{"compound": "ZrWO₅", "space_group": "I4mm, tetragonal", "method": "r²SCAN+rVV10", "remark": "doubtful: it includes the strain energy of another functional's geometry", "enthalpy of formation [eV atom⁻¹]": -2.73}
{"compound": "InYAl₂N₄", "space_group": "P4̄2m, tetragonal", "method": "SevenNet-0 (machine-learned potential)", "enthalpy of formation [eV atom⁻¹]": -0.94}
{"compound": "SrAl2NbO6", "space_group": "P4/mmm", "method": "LDA", "remark": "doubtful: it includes the strain energy of another functional's geometry", "enthalpy of formation [eV atom⁻¹]": -3.04}
{"compound": "Co₃Ni₂Cu", "space_group": "P3̄m1, trigonal", "method": "GGA-PBE", "enthalpy of formation [eV atom⁻¹]": 0.01}
{"compound": "GaAgTe₂", "space_group": "P4̄2₁m, tetragonal", "method": "LAK", "remark": "doubtful: it includes the strain energy of another functional's geometry", "enthalpy of formation [eV atom⁻¹]": -0.04, "observed": "GaAgTe2 (I-42d): formation enthalpy = -119.6 kJ/mol (298 K, EMF)"}
{"compound": "CoPt₃Ni₄Si₈", "space_group": "Cm, monoclinic", "method": "GGA-PBEsol", "enthalpy of formation [eV atom⁻¹]": -0.66}
{"compound": "Ba₂RuTaO₆", "space_group": "Fm3̄m, cubic", "method": "GGA-PBEsol", "enthalpy of formation [eV atom⁻¹]": -2.58}
{"compound": "TiGeO₄", "space_group": "Pmn2₁, orthorhombic", "method": "GGA-PBE", "enthalpy of formation [eV atom⁻¹]": -2.25}
{"compound": "Mg₂Hg₄Se₃Te₃", "space_group": "P3m1, trigonal", "method": "MACE-MPA-0+D3(BJ) (machine-learned potential)", "enthalpy of formation [eV atom⁻¹]": -0.42}
{"compound": "Si₄C₃Ge", "space_group": "P3m1, trigonal", "method": "rev-vdW-DF2", "enthalpy of formation [eV atom⁻¹]": 0.03}
{"compound": "MgGeN₂ (magnesium germanium nitride)", "space_group": "P6̄m2, hexagonal", "method": "GGA-PBEsol", "enthalpy of formation [eV atom⁻¹]": -0.23}
{"compound": "ordered PbS₀.₂Te₀.₈", "space_group": "I4/mmm, tetragonal", "method": "GGA-PBE", "enthalpy of formation [eV atom⁻¹]": -0.41}
{"compound": "BaSr2Ti3O9", "space_group": "Cmmm", "method": "GGA-PBE", "enthalpy of formation [eV atom⁻¹]": -3.13}
{"compound": "HfCrW", "space_group": "Imma, orthorhombic", "method": "SevenNet-0 (machine-learned potential)", "enthalpy of formation [eV atom⁻¹]": -0.24}
{"compound": "HfVSiGe", "space_group": "Cm, monoclinic", "method": "LDA", "remark": "doubtful: it includes the strain energy of another functional's geometry", "enthalpy of formation [eV atom⁻¹]": -0.33}
{"compound": "LiCu", "space_group": "R3̄m, rhombohedral", "method": "PBE+D3", "enthalpy of formation [eV atom⁻¹]": -0.09}
{"compound": "2H-SiC", "space_group": "P63mc", "system": "started as wurtzite", "method": "PBE+D2", "remark": "doubtful: it includes the strain energy of another functional's geometry", "enthalpy of formation [eV atom⁻¹]": -0.29, "observed": "SiC (cubic, beta, F-43m): formation enthalpy = -65.3 kJ/mol (298.15 K)"}
{"compound": "CdSnTe2", "space_group": "P-6m2", "method": "optB88-vdW", "enthalpy of formation [eV atom⁻¹]": -0.12}
{"compound": "Gd2LaAu4Al4", "space_group": "Immm", "method": "PBE+U", "enthalpy of formation [eV atom⁻¹]": -0.68}
{"compound": "InAlNAs", "space_group": "P3m1", "method": "MACE-MPA-0 (machine-learned potential)", "enthalpy of formation [eV atom⁻¹]": -0.32}
{"compound": "CuCd2GaSe4", "space_group": "I-42m", "method": "GGA-PBE", "enthalpy of formation [eV atom⁻¹]": -0.53}
{"compound": "GaAl₂As₂Sb", "space_group": "P3m1, trigonal", "method": "GGA-PBE", "enthalpy of formation [eV atom⁻¹]": -0.30}
{"compound": "Ag₃Cu₂NiSn₂", "space_group": "R3m, rhombohedral", "method": "r²SCAN", "remark": "doubtful: it includes the strain energy of another functional's geometry", "enthalpy of formation [eV atom⁻¹]": 0.17}
{"compound": "Zn₂BiBr", "space_group": "R3m, rhombohedral", "method": "PBE+D3(BJ)", "enthalpy of formation [eV atom⁻¹]": -0.10}
{"compound": "La₂Si₂O₇ (lanthanum pyrosilicate)", "space_group": "P2₁/m, monoclinic", "method": "AM05", "remark": "doubtful: it includes the strain energy of another functional's geometry", "enthalpy of formation [eV atom⁻¹]": -3.18}
{"compound": "Ba₃Ir₂CrO₉", "space_group": "P6₃/mmc, hexagonal", "method": "PBE+U", "enthalpy of formation [eV atom⁻¹]": -2.25}
{"compound": "Mn₆AuGaC₂", "space_group": "P4/mmm, tetragonal", "method": "GGA-PBE", "enthalpy of formation [eV atom⁻¹]": -0.11}
{"compound": "YScInN₃", "space_group": "P3m1, trigonal", "method": "optB88-vdW", "remark": "doubtful: it includes the strain energy of another functional's geometry", "enthalpy of formation [eV atom⁻¹]": -1.49}
{"compound": "ordered NiGe₀.₅Si₀.₅", "space_group": "Pmc2₁, orthorhombic", "method": "GGA-PBE", "remark": "doubtful: it includes the strain energy of another functional's geometry", "enthalpy of formation [eV atom⁻¹]": -0.38}
{"compound": "AgAuCuBi", "space_group": "P3m1, trigonal", "method": "AM05", "remark": "doubtful: it includes the strain energy of another functional's geometry", "enthalpy of formation [eV atom⁻¹]": 0.33}
{"compound": "ordered WGe₀.₅Si₀.₅", "space_group": "P6̄m2, hexagonal", "method": "revPBE", "enthalpy of formation [eV atom⁻¹]": 0.09}
{"compound": "CuInSn₂", "space_group": "P6̄m2, hexagonal", "method": "r²SCAN+rVV10", "remark": "doubtful: it includes the strain energy of another functional's geometry", "enthalpy of formation [eV atom⁻¹]": 0.06}